DFT (PBEsol) gives the band of the O-H stretch of weakly hydrogen-bonded OH bonded to Si (the higher in wavenumber of 2 such; 2 modes per cell) at the reacting site before the step O-SiMe3* + Al2Me6 → O-Al2Me5* + SiMe4 (earlier: SiMe3(NMe2) binds at O-H and loses NMe2 as HNMe2) on (101) surface of α-cristobalite SiO2 with 4.9 Q³ silanols/nm² (1.6 nm² per periodic cell) a mean length of the stretching bonds of 0.980 Å.